At the r2SCAN level, S solute at the Σ13 (431)/[-111] symmetrical tilt grain boundary of bcc Mo (minimum-energy interstitial configuration, one solute per 1.01 nm²) (remark: this method missed its lab check) shows an energy change on moving the solute from a substitutional site in bulk Mo to the segregation site of -2.10 eV.
At the RPBE level, Ti-segregated Mo(110)/TiN(001) coincidence interface (one solute per 0.84 nm² of interface, lattice-matched at 12:10 surface cells with a 26.2° twist, mismatch strain of -1.9% and -4.1% taken up by TiN) (remark: not checked against measurements; an idealized interface, with no sites tried inside the TiN) shows a segregation energy at the most stable site, relative to a substitutional site in bulk Mo (negative = favorable segregation) of -0.12 eV.